DFT results

crystal  functional  length of the breaking Mo-H bond in the transition state [Å]  magnitude of the imaginary vibrational wavenumber at the saddle point, slab kept rigid [cm⁻¹]  total net Bader charge of the adsorbed species in the TS geometry [e]  zero-point energy correction to the forward activation energy [eV]
reaction MoH2(Cp)* → MoH(Cp)* + H* on Si-terminated Mo5Si3(110)  rev-vdW-DF2  2.08  428  -0.12  -0.05